Computed values

## trigonal Cu2BaGeS4 (P3_121)
r2SCAN results
F_vib(50 K): 34 meV/atom
F_vib(100 K): 30 meV/atom
F_vib(200 K): 12 meV/atom
F_vib(298 K): -17 meV/atom
F_vib(600 K): -148 meV/atom
F_vib(1000 K): -381 meV/atom

## tetragonal AlTiIr2 (I4/mmm)
r2SCAN results
F_vib(50 K): 37 meV/atom
F_vib(100 K): 34 meV/atom
F_vib(200 K): 17 meV/atom
F_vib(298 K): -10 meV/atom
F_vib(600 K): -133 meV/atom
F_vib(1000 K): -356 meV/atom

## mawsonite (SnFe2Cu6S8)
r2SCAN results
F_vib(50 K): 37 meV/atom
F_vib(100 K): 33 meV/atom
F_vib(200 K): 16 meV/atom
F_vib(298 K): -12 meV/atom
F_vib(600 K): -137 meV/atom
F_vib(1000 K): -363 meV/atom

## tetragonal CeNa6O5 (I4mm)
r2SCAN results
F_vib(50 K): 46 meV/atom
F_vib(100 K): 44 meV/atom
F_vib(200 K): 32 meV/atom
F_vib(298 K): 10 meV/atom
F_vib(600 K): -97 meV/atom
F_vib(1000 K): -297 meV/atom

## rhombohedral BaNi2As2O8 (R-3)
r2SCAN+U results
F_vib(50 K): 70 meV/atom
F_vib(100 K): 68 meV/atom
F_vib(200 K): 58 meV/atom
F_vib(298 K): 41 meV/atom
F_vib(600 K): -47 meV/atom
F_vib(1000 K): -219 meV/atom

## rhombohedral InFeF6 (R-3)
r2SCAN+U results
F_vib(50 K): 52 meV/atom
F_vib(100 K): 49 meV/atom
F_vib(200 K): 37 meV/atom
F_vib(298 K): 16 meV/atom
F_vib(600 K): -88 meV/atom
F_vib(1000 K): -283 meV/atom

## CdZn4Se5 (R3m)
r2SCAN results
F_vib(50 K): 26 meV/atom
F_vib(100 K): 21 meV/atom
F_vib(200 K): -2 meV/atom
F_vib(298 K): -36 meV/atom
F_vib(600 K): -183 meV/atom
F_vib(1000 K): -438 meV/atom

## GaAl4Sb5 (Imm2)
r2SCAN+rVV10 results
F_vib(50 K): 34 meV/atom
F_vib(100 K): 30 meV/atom
F_vib(200 K): 11 meV/atom
F_vib(298 K): -19 meV/atom
F_vib(600 K): -152 meV/atom
F_vib(1000 K): -388 meV/atom

## tetragonal W5Ge3 (I4/mcm)
r2SCAN results
F_vib(50 K): 29 meV/atom
F_vib(100 K): 25 meV/atom
F_vib(200 K): 4 meV/atom
F_vib(298 K): -27 meV/atom
F_vib(600 K): -167 meV/atom
F_vib(1000 K): -411 meV/atom

## CdAl4O7 (C2/c)
r2SCAN results
F_vib(50 K): 85 meV/atom
F_vib(100 K): 84 meV/atom
F_vib(200 K): 77 meV/atom
F_vib(298 K): 64 meV/atom
F_vib(600 K): -8 meV/atom
F_vib(1000 K): -155 meV/atom

## monoclinic ScNiSr3O6 (C2/c)
r2SCAN+U results
F_vib(50 K): 56 meV/atom
F_vib(100 K): 55 meV/atom
F_vib(200 K): 45 meV/atom
F_vib(298 K): 27 meV/atom
F_vib(600 K): -67 meV/atom
F_vib(1000 K): -248 meV/atom

## monoclinic SiTeS (P2_1/c)
r2SCAN+rVV10 results
F_vib(50 K): 43 meV/atom
F_vib(100 K): 38 meV/atom
F_vib(200 K): 18 meV/atom
F_vib(298 K): -11 meV/atom
F_vib(600 K): -140 meV/atom
F_vib(1000 K): -368 meV/atom

## trigonal U2NiO6 (P321)
r2SCAN+U results
F_vib(50 K): 56 meV/atom
F_vib(100 K): 55 meV/atom
F_vib(200 K): 44 meV/atom
F_vib(298 K): 25 meV/atom
F_vib(600 K): -70 meV/atom
F_vib(1000 K): -254 meV/atom

## orthorhombic cobalt ditelluride
r2SCAN results
F_vib(50 K): 25 meV/atom
F_vib(100 K): 21 meV/atom
F_vib(200 K): -1 meV/atom
F_vib(298 K): -34 meV/atom
F_vib(600 K): -179 meV/atom
F_vib(1000 K): -431 meV/atom

## gamma-Ge3N4 (Fd-3m)
r2SCAN results
F_vib(50 K): 86 meV/atom
F_vib(100 K): 86 meV/atom
F_vib(200 K): 81 meV/atom
F_vib(298 K): 70 meV/atom
F_vib(600 K): 5 meV/atom
F_vib(1000 K): -133 meV/atom

## monoclinic CrInCl6 (C2)
r2SCAN+U+rVV10 results
F_vib(50 K): 35 meV/atom
F_vib(100 K): 31 meV/atom
F_vib(200 K): 14 meV/atom
F_vib(298 K): -15 meV/atom
F_vib(600 K): -143 meV/atom
F_vib(1000 K): -372 meV/atom

## monoclinic bismuth diselenide (BiSe2) (C2/m)
r2SCAN+rVV10 results
F_vib(50 K): 19 meV/atom
F_vib(100 K): 11 meV/atom
F_vib(200 K): -19 meV/atom
F_vib(298 K): -61 meV/atom
F_vib(600 K): -233 meV/atom
F_vib(1000 K): -521 meV/atom

## cubic AgCu4Gd (F-43m)
r2SCAN results
F_vib(50 K): 25 meV/atom
F_vib(100 K): 21 meV/atom
F_vib(200 K): -1 meV/atom
F_vib(298 K): -35 meV/atom
F_vib(600 K): -181 meV/atom
F_vib(1000 K): -434 meV/atom

## MgAlCrS4 (Imma)
r2SCAN results
F_vib(50 K): 49 meV/atom
F_vib(100 K): 48 meV/atom
F_vib(200 K): 37 meV/atom
F_vib(298 K): 18 meV/atom
F_vib(600 K): -80 meV/atom
F_vib(1000 K): -269 meV/atom

## monoclinic indium metaphosphate (InP3O9) (Cc)
r2SCAN results
F_vib(50 K): 98 meV/atom
F_vib(100 K): 97 meV/atom
F_vib(200 K): 89 meV/atom
F_vib(298 K): 75 meV/atom
F_vib(600 K): 3 meV/atom
F_vib(1000 K): -143 meV/atom

## SrMnIrO6 (P312)
r2SCAN+U results
F_vib(50 K): 69 meV/atom
F_vib(100 K): 68 meV/atom
F_vib(200 K): 59 meV/atom
F_vib(298 K): 42 meV/atom
F_vib(600 K): -42 meV/atom
F_vib(1000 K): -210 meV/atom

## rhombohedral CaSb2Te4 (R-3m)
r2SCAN+rVV10 results
F_vib(50 K): 17 meV/atom
F_vib(100 K): 10 meV/atom
F_vib(200 K): -20 meV/atom
F_vib(298 K): -62 meV/atom
F_vib(600 K): -235 meV/atom
F_vib(1000 K): -524 meV/atom

## hexagonal GaCoZr (P-62m)
r2SCAN results
F_vib(50 K): 32 meV/atom
F_vib(100 K): 29 meV/atom
F_vib(200 K): 13 meV/atom
F_vib(298 K): -15 meV/atom
F_vib(600 K): -142 meV/atom
F_vib(1000 K): -370 meV/atom

## Fe2P-type dimanganese phosphide
r2SCAN results
F_vib(50 K): 44 meV/atom
F_vib(100 K): 43 meV/atom
F_vib(200 K): 31 meV/atom
F_vib(298 K): 10 meV/atom
F_vib(600 K): -95 meV/atom
F_vib(1000 K): -294 meV/atom